| formula | symmetry | case | method | electron effective mass m* [m_0] |
|---|---|---|---|---|
| monoclinic HgZnS2 | Cm, no. 8 | +1.5% uniaxial strain along [010] | DFT (PBEsol) | 0.07 |